formula & space group & case & method & remark & result \\
\hline
SrY2S3(11-20) & P-3m1 & slab thickness = 4.0 Å & PBEsol & - & surface energy σ 1.03 J/m^2 \\
Ba2RuIrGa6 & Fm-3m & Sn substituting for Ga, sublattice concentration 1/24 & SevenNet-0 (machine-learned potential) & doubtful: the cells may differ in a second way, such as a distortion that only some of them made, so their differences needn't come from the stated change & substitution energy -2.29 eV \\
Al4PAs2Sb & I-4 & - & HSE06 & - & mh* (harmonic average over directions) 0.276 mₑ \\
MgSc2SnO6(10-10) & P-3m1 & slab thickness = 5.8 Å & HSEsol & - & ionization potential 6.43 eV \\
CaTl2O4 & Cmcm & Mg substituting for Ca, sublattice concentration 1/6 & HSE06 & - & substitution energy 1.80 eV \\
MgHf2S4(001) & C2/m & slab thickness = 5.5 Å & HSE12s & doubtful: it includes the strain energy of another functional's geometry & surface energy σ 1.73 J/m^2 \\
K2Ca2PAs & P4mm & neutral H interstitial, 24 atoms per supercell, pure elements as reference & r²SCAN & - & defect formation enthalpy ΔHf 1.24 eV \\
Zr3Ir2PdAl3 & P-62m & - & LDA & - & ΔEf -0.91 eV per atom \\
Y2Cr2CSi2(100) & C2/m & slab thickness = 4.3 Å & r²SCAN & - & magnetic moment 1.19 μB/atom \\
Sc3SiTe2(010) & C2/m & slab thickness = 12.0 Å & HSE12 & - & DOS near EF (about ±0.2 eV) 0.426 states/eV per atom \\
Au6InSn3 & Cmc2_1 & - & r²SCAN & without LO-TO splitting & ω_max(Γ) 153 cm⁻¹ \\
Sc4SiAsS2 & P2/m & neutral As monovacancy, supercell of 32 atoms & HSE06 & - & DOS near EF (about ±0.4 eV) 0.262 states/eV per atom \\
WMo3S4Se4 & Pmm2 & neutral Mo-on-Se antisite (next to 3 Mo), 24-atom cell & rVV10 & - & computed electronic gap between occupied and empty levels 0.000 eV \\
CaPb3Ge2O8 & C2 & - & PBEsol & - & atomic volume 15.1 Å3/atom \\
NbWMo4(010) & Cmm2 & slab thickness = 6.7 Å & PBEsol & - & surface energy σ 3.18 J/m^2 \\
In5AsSb4(010) & Cm & slab thickness = 6.8 Å & HISS+SOC & - & E_vac − E_CBM 4.29 eV \\
Rb2VCl3F(100) & Immm & slab thickness = 6.3 Å & HSE06 & not the ground state & E_vac − E_CBM 1.38 eV \\
Y2CoAl4Ge2(001) & I4/mmm & slab thickness = 9.7 Å & PBEsol & - & WF 2.84 eV \\
Al7P4As3 & C2 & Sn substituting for P (site 2 of 2), 1 in 8 & PBEsol+D3 & doubtful: it includes the strain energy of another functional's geometry & substitution energy 2.74 eV \\
Ga3NAs2 & Pmm2 & neutral N vacancy, 24-atom cell & HSE06 & doubtful & net spin magnetization integrated over the cell 0.000 μ_B; maximum atom-resolved spin moment 0.000 μ_B \\
Sn4S6SeTe & Cm & neutral S monovacancy (site 4 of 4), supercell of 24 atoms & LAK & - & computed maximum bandgap in the neighbourhood of the Fermi energy 0.392 eV; computed electronic gap between occupied and empty levels 0.392 eV \\
SrMn2F6 & P-31m & - & TM & - & computed maximum bandgap in the neighbourhood of the Fermi energy 1.846 eV; computed electronic gap between occupied and empty levels 1.846 eV \\
CdSn2Te3(100) & I4/mmm & slab thickness = 6.6 Å & PET-MAD-S 1.6 (machine-learned potential) & - & surface energy σ 0.46 J/m^2 \\
V2Au(001) & C2/m & slab thickness = 11.8 Å & GAM & doubtful: it includes the strain energy of another functional's geometry & surface energy σ 1.47 J/m^2 \\